First-principles data

ordered Rb0.5Na0.5MgP (#99) | DFT (PBEsol) (remark: doubtful) | static permittivity 14
KIrF6 (R-3m), (11-20) surface, 7.6 Å film | DFT-LDA | work function 7.0 eV
Rh6Al6Si2Ge (#148) | DFT-LDA (remark: doubtful: it includes the strain energy of another functional's geometry) | energy of formation -0.8 eV/atom
TiNbVIr (110) surface (#216), 13.1 Å film | HSE06 hybrid DFT | density of states within about 0.2 eV of the Fermi level 0.616 states/eV per atom